DFT results

Zr randomly substituted for Al in cubic Al in Fm-3m, no. 225 (12.0 per 100 lattice sites) was studied in DFT-PBEsol, where its closest Zr···Zr contact equals 2.87 angstrom, its minimum interatomic distance r_min for Zr-Al pairs equals 2.78 angstrom and its closest Al···Al contact equals 2.68 angstrom.